Calculated properties

Task: estimate the EAM (force field) result for Ti2CoPd (Cmmm).
Answer: elastic constant C44 79.32 GPa, ν_H 0.376, speed of sound (longitudinal, polycrystalline) 5.120 km s⁻¹, transverse sound velocity v_t of the polycrystalline aggregate 2.281 km s⁻¹ and elastic Debye temperature θ_D 308.1 K

Q: What does PET-OMat-S (machine-learned potential) give for Cu3Ni2Ru2 (R3m, rhombohedral)?
A: The elastic constant C44 is 73.38 GPa, the ν_H is 0.309, the speed of sound (longitudinal, polycrystalline) is 5.537 km s⁻¹, the transverse sound velocity v_t of the polycrystalline aggregate is 2.911 km s⁻¹ and the elastic Debye temperature θ_D is 420.3 K.

Q: What does PET-OMat-S (machine-learned potential) give for CaFe2SiP (I4mm)?
A: The elastic constant C44 is 86.29 GPa, the ν_H is 0.181, the speed of sound (longitudinal, polycrystalline) is 6.588 km s⁻¹, the transverse sound velocity v_t of the polycrystalline aggregate is 4.110 km s⁻¹ and the elastic Debye temperature θ_D is 550.0 K.

Q: What does PET-OMAD-S (machine-learned potential) give for Ta8W (I4/mmm, tetragonal)?
A: The elastic constant C44 is 32.86 GPa, the ν_H is 0.422, the speed of sound (longitudinal, polycrystalline) is 3.598 km s⁻¹, the transverse sound velocity v_t of the polycrystalline aggregate is 1.321 km s⁻¹ and the elastic Debye temperature θ_D is 172.3 K.

Q: What does SevenNet-l3i5 (machine-learned potential) give for TlHgInCl6 (P312)?
A: The elastic constant C44 is 4.86 GPa, the ν_H is 0.412, the speed of sound (longitudinal, polycrystalline) is 2.321 km s⁻¹, the transverse sound velocity v_t of the polycrystalline aggregate is 0.897 km s⁻¹ and the elastic Debye temperature θ_D is 95.43 K.

Task: estimate the MACE-MPA-0 (machine-learned potential) result for Co2Ge2Zr (I4/mmm, tetragonal).
Answer: elastic constant C44 84.95 GPa, ν_H 0.318, speed of sound (longitudinal, polycrystalline) 5.857 km s⁻¹, transverse sound velocity v_t of the polycrystalline aggregate 3.026 km s⁻¹ and elastic Debye temperature θ_D 412.1 K

Q: What does r2SCAN meta-GGA give for BaGe2Rh3 (P6/mmm, hexagonal)?
A: The elastic constant C44 is 74.29 GPa, the ν_H is 0.274, the speed of sound (longitudinal, polycrystalline) is 5.096 km s⁻¹, the transverse sound velocity v_t of the polycrystalline aggregate is 2.844 km s⁻¹ and the elastic Debye temperature θ_D is 357.8 K.

Q: What does PET-MAD-S 1.6 (machine-learned potential) give for Sc3AgIn2 (P4/mmm)?
A: The elastic constant C44 is 43.70 GPa, the ν_H is 0.328, the speed of sound (longitudinal, polycrystalline) is 4.228 km s⁻¹, the transverse sound velocity v_t of the polycrystalline aggregate is 2.141 km s⁻¹ and the elastic Debye temperature θ_D is 256.6 K.

Q: What does SevenNet-0 (machine-learned potential) give for Ni2TeY2 (P-6m2, hexagonal)?
A: The elastic constant C44 is 31.28 GPa, the ν_H is 0.329, the speed of sound (longitudinal, polycrystalline) is 3.994 km s⁻¹, the transverse sound velocity v_t of the polycrystalline aggregate is 2.017 km s⁻¹ and the elastic Debye temperature θ_D is 238.8 K.

Q: What does PET-OMAD-S+D3(BJ) (machine-learned potential) give for Al2SeSn (I-42d, tetragonal)?
A: The elastic constant C44 is 28.48 GPa, the maximum phonon frequency at Γ (simulation cell) is 347.7 1/cm, the ν_H is 0.313, the speed of sound (longitudinal, polycrystalline) is 4.571 km s⁻¹, the transverse sound velocity v_t of the polycrystalline aggregate is 2.383 km s⁻¹ and the elastic Debye temperature θ_D is 268.6 K.

Task: estimate the PET-OMat-S (machine-learned potential) result for Co2InNb2 (P4/mbm, tetragonal).
Answer: elastic constant C44 77.89 GPa, ν_H 0.334, speed of sound (longitudinal, polycrystalline) 5.359 km s⁻¹, transverse sound velocity v_t of the polycrystalline aggregate 2.676 km s⁻¹ and elastic Debye temperature θ_D 357.9 K

Q: What does SevenNet-0+D3(BJ) (machine-learned potential) give for BiScSe3 (Cm, monoclinic)?
A: The elastic constant C44 is 9.12 GPa and the ν_H is 0.312.